Simulation summary

[linear response in r²SCAN] Ti4BN2 in Cmcm: electron-phonon coupling strength = 0.31
[linear response in r²SCAN] Ti4ZnB6 in Cmmm: electron-phonon coupling strength = 0.21
[linear response in r²SCAN] Tb2InGe2 in P4/mbm: electron-phonon coupling strength = 0.59
[linear response in PBEsol] YZr2N3 in P4/nmm: electron-phonon coupling strength = 0.67
[linear response in r²SCAN] Ti5C4O in I4/m, spin-orbit: if heavy: electron-phonon coupling strength = 0.34
[linear response in PBEsol] Mo2B in I4/m: electron-phonon coupling strength = 0.77
[linear response in r²SCAN] Nb2B2C in R-3m: electron-phonon coupling strength = 0.79
[linear response in r²SCAN] TiMo2C2 in P-3m1: electron-phonon coupling strength = 0.43
[linear response in r²SCAN] La2CuSi3 in P-6m2, spin-orbit: if heavy: electron-phonon coupling strength = 0.47
[linear response in PBEsol] BaLa5In2 in P4/mmm: electron-phonon coupling strength = 1.25
[linear response in r²SCAN] Pd12P2H5 in Pmm2, spin-orbit: if heavy: electron-phonon coupling strength = 0.86
[linear response in r²SCAN] MgAl3 in R-3m, spin-orbit: if heavy: electron-phonon coupling strength = 0.42
[linear response in r²SCAN] ScIn2S4 in Imma, spin-orbit: if heavy: electron-phonon coupling strength = 1.18
[linear response in r²SCAN] Y3AlO in Pm-3m, spin-orbit: if heavy: electron-phonon coupling strength = 0.44
[linear response in r²SCAN] Pd3BH in R3c: electron-phonon coupling strength = 0.44
[linear response in r²SCAN] Y2Sc3Se5 in R-3m: electron-phonon coupling strength = 0.51